Computed values

- a-InGaZnO4 cooled at a rate of 3 × 10¹² K/s, O atom (bonded to 3 In at 2.06 to 2.09 Å), defect-free, quenched sample 2: r2SCAN with semicore states (remark: such values missed their lab check; a learned potential made the glass) ¹⁷O NMR quadrupolar coupling parameter C_Q 4.46 MHz
- amorphous In-Ga-Zn-O (In:Ga:Zn = 3:1:2), O atom (bonded to 3 In at 2.03 to 2.20 Å), defect-free, quenched sample 6: r2SCAN with semicore states (remark: such values missed their lab check; a learned potential made the glass) ¹⁷O NMR quadrupolar coupling parameter C_Q 3.02 MHz
- amorphous In-Ga-Zn oxide (In:Ga:Zn = 1:2:1), O atom (bonded to 2 In, 1 Ga and 1 Zn; 3.43 Å from the defect) at interstitial H (charge +1; as a hydroxyl; nearest metals Ga at 2.5 Å, Ga at 2.5 Å, In at 2.6 Å, Ga at 2.9 Å and Ga at 3.3 Å): r²SCAN (remark: such values missed their lab check; a learned potential made the glass) ¹⁷O NMR quadrupolar coupling parameter C_Q 2.71 MHz, electric field gradient asymmetry parameter 0.85
- amorphous In-Ga-Zn oxide (In:Ga:Zn = 4:2:3), O atom (bonded to 3 In; 2.69 Å from the defect) at interstitial H (charge -1; as a hydroxyl; nearest metals In at 2.6 Å, In at 2.8 Å, Zn at 2.8 Å, In at 2.9 Å and Zn at 3.0 Å): LAK on r2SCAN geometries (remark: such values missed their lab check; a learned potential made the glass; it may ionize in a larger cell; metals trap two of the electrons, and in HSE06 such forms are almost never as stable as charge +1) ¹⁷O NMR quadrupolar coupling parameter C_Q 4.69 MHz
- amorphous In-Ga-Zn-O (In:Ga:Zn = 2:2:1), O atom (bonded to 1 In and 2 Ga at 1.82 to 2.20 Å), defect-free, quenched sample 1: r2SCAN with semicore states (remark: such values missed their lab check; a learned potential made the glass) ¹⁷O NMR quadrupolar coupling parameter C_Q 5.59 MHz
- amorphous In-Ga-Zn oxide (In:Ga:Zn = 2:1:1), O atom (bonded to 1 In, 1 Ga and 1 Zn; 3.12 Å from the defect) at an O vacancy holding one H (charge +1; as H on metal; the missing O was bonded to 2 In and 2 Zn; nearest metals Zn at 1.8 Å, Zn at 2.0 Å, In at 2.3 Å, In at 2.6 Å and Ga at 3.4 Å): r²SCAN (remark: such values missed their lab check; a learned potential made the glass) ¹⁷O NMR quadrupolar coupling parameter C_Q 3.50 MHz, electric field gradient asymmetry parameter 0.89
- amorphous In-Ga-Zn-O (In:Ga:Zn = 3:2:1), O atom (bonded to 3 In and 1 Ga; 3.24 Å from the defect) at an O vacancy holding one H (charge -1; as H on metal; the missing O was bonded to 3 In and 1 Ga; nearest metals Ga at 1.6 Å, In at 1.7 Å, In at 2.3 Å, In at 2.5 Å and Ga at 3.7 Å): HSE06 on r2SCAN geometries (remark: such values missed their lab check; a learned potential made the glass; it may ionize in a larger cell; metals trap two of the electrons, and in HSE06 such forms are almost never as stable as charge +1) ¹⁷O NMR quadrupolar coupling parameter C_Q -2.14 MHz
- In-Zn-O in the amorphous phase (In:Zn at. ratio 1:1), O atom (bonded to 4 In at 2.08 to 2.28 Å), defect-free, quenched sample 3: r2SCAN with semicore states (remark: such values missed their lab check; a learned potential made the glass) ¹⁷O NMR quadrupolar coupling parameter C_Q 2.33 MHz
- amorphous In-Ga-Zn-O (In:Ga:Zn = 4:1:1), O atom (bonded to 2 In and 2 Ga; 3.07 Å from the defect) at interstitial H (charge +1; as a hydroxyl; nearest metals In at 2.5 Å, In at 2.6 Å, In at 2.8 Å, Ga at 3.1 Å and In at 3.1 Å): HSE06 on r2SCAN geometries (remark: such values missed their lab check; a learned potential made the glass) ¹⁷O NMR quadrupolar coupling parameter C_Q 3.89 MHz
- amorphous In-Ga-Zn-O (In:Ga:Zn = 1:3:2), O atom (bonded to 2 Ga and 1 Zn; 3.53 Å from the defect) at interstitial H (charge -1; as a hydroxyl; nearest metals Zn at 2.4 Å, In at 2.7 Å, In at 2.8 Å, Ga at 2.8 Å and Ga at 3.0 Å): HSE06 on r2SCAN geometries (remark: such values missed their lab check; a learned potential made the glass; it may ionize in a larger cell; metals trap two of the electrons, and in HSE06 such forms are almost never as stable as charge +1; the sign means little, as η is near 1) ¹⁷O NMR quadrupolar coupling parameter C_Q 4.36 MHz
- In-Zn-O in the amorphous phase (In:Zn at. ratio 1:3), O atom (bonded to 1 In and 3 Zn; 3.54 Å from the defect) at an O vacancy (charge 0; the missing O was bonded to 2 In and 2 Zn; nearest metals Zn at 1.6 Å, In at 2.0 Å, Zn at 2.2 Å, In at 2.6 Å and Zn at 2.7 Å): r²SCAN (remark: such values missed their lab check; a learned potential made the glass; it may ionize in a larger cell) ¹⁷O NMR quadrupolar coupling parameter C_Q -2.33 MHz, electric field gradient asymmetry parameter 0.24
- amorphous In-Ga-Zn-O (In:Ga:Zn = 3:1:1), O atom (bonded to 1 In and 2 Zn; 3.20 Å from the defect) at interstitial H (charge +1; as a hydroxyl; nearest metals In at 2.6 Å, In at 2.7 Å, In at 2.8 Å, Ga at 2.8 Å and In at 3.0 Å): HSE06 on r2SCAN geometries (remark: such values missed their lab check; a learned potential made the glass; the sign means little, as η is near 1) ¹⁷O NMR quadrupolar coupling parameter C_Q -4.63 MHz
- amorphous In-Zn oxide (In:Zn = 2:1), O atom (bonded to 3 In and 1 Zn; 3.44 Å from the defect) at interstitial H (charge -1; as a hydroxyl; nearest metals Zn at 2.6 Å, In at 2.7 Å, In at 2.8 Å, Zn at 2.9 Å and In at 3.1 Å): r²SCAN (remark: such values missed their lab check; a learned potential made the glass; it may ionize in a larger cell; metals trap two of the electrons, and in HSE06 such forms are almost never as stable as charge +1) ¹⁷O NMR quadrupolar coupling parameter C_Q 1.35 MHz, electric field gradient asymmetry parameter 0.63